Computed values

crystal & symmetry & case & method & remark & result \\
\hline
beta-Si3N4 & P63/m & Ir on Si's site, charge 0, spin 1/2, about Cs symmetry, nucleus: N with 2 Si at 1.73 Å and 1 Ir at 2.03 Å, 2.03 Å from the atom with the most spin & PBEsol on HSE06 geometries & - & isotropic hyperfine parameter A$_{iso}$ of ¹⁴N -0.08 MHz; axial part b of the ¹⁴N hyperfine interaction (A∥ = a$_{iso}$ + 2b) 3.21 MHz; e²Qq/h (¹⁴N) -3.02 MHz; spin density integrated over the atom's Voronoi cell 0.066 electrons \\
aqueous [AsO$_{2}$(HPO$_{4}$)(OH)]²⁻ ion & - & tetrahedral, singlet, ligand bound by 1 phosphoryl O, protonated at phosphoryl O; ligand, in any protonation state: phosphate & ωB97M-V/SMD//B3LYP-D4 with no outer waters & - & q$_{IAO}$(As) 2.11 e; HPO$_{4}$ ligand group charge from intrinsic atomic orbital analysis -1.50 e; q$_{IAO}$(OH ligand) -0.48 e; IAO atomic charge averaged over the oxo O atoms -1.06 e; IAO charge on the most positive H 0.395 e \\
Si & Fd-3m & Tl on Si's site at the Lomer edge dislocation, Burgers vector 1/2⟨110⟩, line along ⟨110⟩, glide plane (001), core structure: 5/7 ring, one defect per 15.4 Å of line & HSE06 on r²SCAN geometries & the same calculation in r2SCAN missed its lab check; the crystal between the cell's cores is strongly sheared & E$_{b}$ to the dislocation (E$_{b}$ > 0 attractive), E$_{F}$ − E$_{VBM}$ = 0.23 eV 1.58 eV; E$_{b}$ to the dislocation (E$_{b}$ > 0 attractive), E$_{F}$ − E$_{VBM}$ = 0.93 eV 1.58 eV \\
gas-phase ligand exchange between SiH$_{3}$N(CH$_{3}$)$_{2}$ and In(CH$_{3}$)$_{3}$ to give SiH$_{2}$(CH$_{3}$)(N(CH$_{3}$)$_{2}$) and InH(CH$_{3}$)$_{2}$ & - & - & PBE0-D3(BJ)//ωB97X-D3(BJ) & not checked against measurements & singlet TS enthalpy relative to isolated reactants (T = 298 K) 72.8 kJ/mol \\
clean amorphous HfO$_{2}$ surface & - & Cl atom (bonded to Hf of the surface) of reacted HfCl4 (split into Cl3Hf (on Hf and O) and Cl (on Hf)), coverage 0.84 per nm² & HSE06 ΔSCF on r²SCAN+rVV10 geometries & its lab check passed, but had no case like this; one small patch, and a learned potential made the glass; other products may be lower & Cl 2p3/2 binding energy (referenced to the vacuum level of the adsorbate-free surface, calibrated to one measured line) 203.11 eV \\
SiHMe3 adsorbed on bare Cu(100) & - & coverage 0.99 per nm², intact & vdW-DF2 & the same calculation in r2SCAN+rVV10 missed its lab check & adsorption energy, negative when adsorption is favourable -0.45 eV \\
oxidation by H$_{2}$O$_{2}$(aq) combined with H$_{3}$O⁺ of the gallium-phosphorus bond in the Ga(OH)$_{2}$(H$_{2}$O)-PH$_{2}$ cluster used to model GaP & - & 3 further explicit waters, etchant at 1 mol/L, its parts already together, multistep oxidation & ωB97M-V/SMD//B3LYP-D4 & this method missed its lab check; includes the metal's uptake of water; the metal may hold too few waters & electronic energy of the first transition state relative to the separated reactants (3 H transfers) -26.9 kJ/mol; electronic energy of the first intermediate relative to the separated reactants (with the bond whole and no new group other than water on the metal) -81.3 kJ/mol; electronic energy of the second transition state relative to the separated reactants (Ga-O forms and 2 H transfers) -23.3 kJ/mol; second-intermediate electronic energy (bond not yet cleaved, incoming non-water group coordinated to the metal, zero at infinitely separated reactants) -83.2 kJ/mol \\
wurtzite gallium nitride & - & Rh at the Ga position ($\mathrm{Rh_{Ga}}$), charge +1, spin 1/2, about C1 symmetry, nucleus: Ga with 4 N at 1.93 to 1.97 Å, 3.19 Å from the atom with the most spin & DD-PBE0 on HSE06 geometries & the isotropic part lacks core polarization & gallium-69 contact hyperfine constant -22.0 MHz; dipolar hyperfine coupling T(⁶⁹Ga) (A∥ = A$_{iso}$ + 2T) -0.92 MHz \\
dissociation of adsorbed SiCl$_{3}$ into SiCl$_{2}$* and Cl* on Ni-terminated δ-Ni$_{2}$Si(100) (lattice parameters b < a < c) bearing 13.4 Si atoms per nm² & - & 1.05 nm² cell & harmonic transition-state theory on RPBE//rev-vdW-DF2 & the surface itself rearranges; the layer rearranges into a higher form than its reference, and a lower one may exist; the barrier may be too high, as the path starts above the reactants' lowest state; the saddle has no imaginary mode on a rigid slab & log10 k$_{b}$ (s⁻¹ per site, unit coverages) at 300 °C 1.2 \\
Al,W:HfO$_{2}$, orthorhombic Pbcn, 12.5% Al + 6.25% W on cation sites & - & stress-free, one quasi-random Hf26Al4W2O64 cell & LDA & not checked against measurements & energy above the polar orthorhombic phase (Pca2_1) 25.0 meV per formula unit \\
2H-aluminum nitride & - & Sc–Zr defect pair ($\mathrm{Sc_{Al}}$–$\mathrm{Zr_{Al}}$), charge 0, spin 1/2, about C1 symmetry & PBEsol on HSE06 geometries & - & total spin-up minus spin-down population of the Al atoms 0.17 electrons; total spin-up minus spin-down population of the N atoms 0.27 electrons; total spin-up minus spin-down population of the Sc atoms 0.28 electrons; total spin-up minus spin-down population of the Zr atoms 0.29 electrons \\
ZrCp(NMe2)3 adsorbed on W(110), with half a layer of O in threefold hollows (2×1) & - & coverage 0.88 per nm², reacted: split into ZrC9H17N2 (on O) and C2H6N (on W), 1 Zr-N and 1 C-H bonds opened and 1 N-H bond formed & vdW-DF2 & not checked against measurements; other products may be lower & reactive adsorption energy from the gas (negative if exothermic) -1.57 eV \\
amorphous oxide of In and Zn in the atomic ratio 2:1 & - & O atom (bonded to 2 In and 2 Zn at 1.97 to 2.27 Å), defect-free, quenched sample 3 & r2SCAN & such values missed their lab check; a learned potential made the glass & ¹⁷O quadrupolar coupling constant C_Q 3.85 MHz; asymmetry parameter of the nuclear quadrupole interaction 0.83 \\
ordered In$_{0.5}$Al$_{0.5}$P & P-4m2 & Cr at the In position ($\mathrm{Cr_{In}}$), with the pure elements as reservoirs & r²SCAN with HSE06 band edges & not checked against measurements & defect formation energy with E$_{F}$ halfway between the VBM and CBM 1.10 eV; q minimizing the formation energy E$_{f}$(q) at E$_{F}$ = E$_{g}$/2 above the VBM 0.00 e \\
zinc-blende SiGe & F-43m & Ag on Si's site, an ordered alloy, charge -1, spin 1, about C3v symmetry, nucleus: Si with 4 Ge at 2.37 to 2.41 Å, 3.9 Å from the atom with the most spin, mean of 3 alike & PBEsol on HSE06 geometries & the ground state is unsure; the isotropic part lacks core polarization & isotropic hyperfine constant a(²⁹Si) -4.78 MHz; b(²⁹Si) (A∥ = a + 2b) -1.11 MHz \\
4H-silicon carbide & - & Mg–O defect pair ($\mathrm{Mg_{Si}}$–$\mathrm{O_{C}}$), 4H polytype, charge -1, spin 1/2, on the hexagonal site of C and the quasi-cubic site of Si, about Cs symmetry, nucleus: Mg with 1 O at 2.05 Å and 3 C at 2.07 to 2.10 Å, part of the defect, 3.42 Å from the atom with the most spin & PBEsol on HSE06 geometries & - & e²qQ/h for ²⁵Mg 13.0 MHz; spin density integrated over the atom's Voronoi cell 0.004 electrons \\
wurtzite AlN alloyed with Zn and Zr at 16.7% and 16.7% of the cation sites, respectively & - & (0001) film at +3% biaxial strain, one quasi-random Al32Zn8Zr8N48 cell, uniform polarization reversal through the layered hexagonal structure & r²SCAN+rVV10 & - & mean distance moved by the anions relative to the cations 0.971 Å; mean effective charge of an anion over its switching displacement -3.06 e \\
N dangling bond (backed by two Si) with added F near the interface of Si$_{3}$N$_{4}$ on the polar faces of GaN & - & 2.7 Å into the amorphous Si3N4 from interface 1, the Ga face, (0001), of GaN against Si3N4 & HSE06 & one site in one model; the site was built around H, so may be tight; a lower structure may be missing; the passivant doesn't stay bonded at the defect; the defect moves or rebonds away from this site; not checked against measurements & final-minus-initial energy of the passivation reaction, exchanging atoms with molecular F$_{2}$, at E$_{F}$ = E$_{v}$ + E$_{g}$/2 of GaN -1.33 eV; energy of passivation by HF with release of 1/2 H$_{2}$ (exothermic if negative), Fermi level at mid-gap of GaN 1.58 eV \\
one fluorine atom introduced into the amorphous Ru$_{72}$B$_{28}$ structure & - & in one cell, at the highest saddle of the easiest endless path, with nearby atoms Ru 2.05, B 2.18, Ru 2.23, Ru 2.26, Ru 2.27, Ru 2.48 Å away & r2SCAN & a learned potential made the glass & AIM charge of F -0.71 e; approximate partial volume of F 9.9 Å³; maximum host-atom displacement (B atom) 0.69 Å \\
reaction Ir(EtCp)(CO)2* → Ir(cyclo[C(CHCH3)CHCHCHCH])(CO)2* + H* on Ir(111) precovered with 5.6 NH per nm² & - & 1.61 nm² cell & r²SCAN+rVV10//rev-vdW-DF2 & the same calculation in rev-vdW-DF2 missed its lab check on clean surfaces' barriers; the layer has a lower arrangement that the search missed; the layer rearranges into a higher form than its reference, and a lower one may exist; the search may have missed a lower arrangement of the layer & transition-state energy referenced to the vapour-phase reactant -2.56 eV; ΔΔE_TS (covered − clean, each vs. gas phase) 1.04 eV \\
a single Nb adatom on Ta(100) & - & - & r²SCAN+rVV10 & this method missed its lab check on barriers & hopping diffusion barrier E$_{hop}$ along the lowest-barrier direction 0.693 eV \\
metathesis reaction SiH(CH$_{2}$CH$_{3}$)$_{2}$(CH$_{3}$) + Zn(C$_{2}$H$_{5}$)$_{2}$ → SiH(CH$_{2}$CH$_{3}$)$_{3}$ + Zn(C$_{2}$H$_{5}$)(CH$_{3}$) in the gas phase & - & - & ωB97X-D3(BJ) & - & entropy of the singlet transition state relative to the separated reactants at 298 K and 1 bar -214.8 J/(mol K); ZPE contribution to ΔH‡ relative to the separated reactants on the singlet surface 3.7 kJ/mol \\
bare CoSi2(111), ending in a Si-Co-Si trilayer & - & ordered monolayer of the amine C12H27N (R-NH2 → RNH2*, R = dodecyl), 4.1 molecules per nm², 2 per cell & optB88-vdW on rev-vdW-DF2 geometries & not checked against measurements; noisy by about 0.05 eV & bare-substrate work function 5.32 eV \\
wurtzite ZnO & P63mc & interstitial O, net spin 1 μB at charge +1 and 0 μB at charge 0 & HSE06 & - & (+/0) charge transition level above the VBM 0.66 eV; (+/0) charge transition level below the CBM 1.89 eV \\